Computed values

HSE06+D3(BJ) predicts that ordered Sn₀.₅Ge₀.₅Se₂ in C2/m, No. 12 ((100)-plane biaxial strain: -1.5%) has a calculated bandgap of 0.70 eV.
r2SCAN gives Zr2CuAs4 in P-4m2 (+1.5% biaxial strain in the (001) plane, other dimensions held) a calculated bandgap of 0.00 eV.
HISS gives LiC2HO2 in P-1 (+3% uniaxial strain along [100], other dimensions held) a calculated bandgap of 5.31 eV.
evGW@r2SCAN gives rubidium silanide (RbSiH₃) in P2₁/m, No. 11 a calculated bandgap of 4.72 eV.
HSE06 gives ordered AgFeSe₀.₅Te₁.₅ in C2, No. 5 (remark: not the ground state) a calculated bandgap of 0.00 eV.
HSE06 predicts that CGaV₂ MAX phase (uniaxial [112̄0] strain of +3.6%, laterally clamped) has a calculated bandgap of 0.00 eV.
WC predicts that BaSrZnAl in R3m has a calculated bandgap of 0.00 eV.
evGW@r2SCAN gives InS₆Sc₃ in R3, No. 146 a calculated bandgap of 3.31 eV.
r2SCAN+D3(BJ)-ATM+SOC predicts that InPt₂Sc in I4̄m2, No. 119 has a calculated bandgap of 0.00 eV.
HSE06 predicts that CaLaPdAg in F-43m has a calculated bandgap of 0.00 eV.
PBEsol predicts that AuMg₂Rh in P4/mmm, No. 123 has a calculated bandgap of 0.00 eV.
PBEsol predicts that Au₂CdSr in R3̄m, No. 166 (fixed SrAu₂In cell) has a calculated bandgap of 0.00 eV.